We ran hybrid DFT (HSE06) on Mg6Pb2Se4Te3S [Fmm2, no. 42] (under biaxial strain of -2% in the (001) plane) and found that its theoretical minimum vertical band gap is 2.093 eV, its E_strain is 2.703 meV atom⁻¹ and its average of the two in-plane principal stresses (tension taken as positive) is -0.701 GPa.
When Fe7ScZr [Cm, no. 8] is calculated with MACE-MPA-0 (machine-learned potential), the G_Hill is 53.06 GPa, the aggregate Young's modulus Y (VRH) is 141.4 GPa, the Poisson's ratio (Hill) is 0.333, the longitudinal sound speed in the polycrystalline material is 5.497 km/s, the transverse elastic wave velocity in the polycrystal is 2.753 km/s and the Θ_D (elastic) is 382.5 K.
We ran PET-OMat-S+D3(BJ) (machine-learned potential) on AgLiIn2Te4 [C2] and found that its cell volume per atom is 33 A^3/atom.
When chromium(II) diphosphate [P21/c, no. 14] (with the lattice vectors of Co2P2O7) is calculated with PBEsol+DMFT, the theoretical band gap E_g is 2.9 eV.
We ran G0W0+BSE on CS2 [Cmce] and found that its binding energy of the lowest zero-momentum exciton is 2.966 eV, its excitation energy of the lowest-lying bright excitonic state is 5.360 eV and its BSE refractive index at 589 nm is 1.730.
We ran HSE06+D3(BJ) on NOF [P212121] (remark: doubtful: it relaxed to a cell whose proportions differ from the given one's by over 8%) and found that its bulk elastic modulus is 4 GPa.
When SnGaF5 [Immm] is calculated with DFT (r2SCAN), the formation energy is -2.6 eV/atom.
When Fe2Ni9As [P4/mmm] is calculated with DFT-PBEsol, the formation energy is -0.1 eV/atom.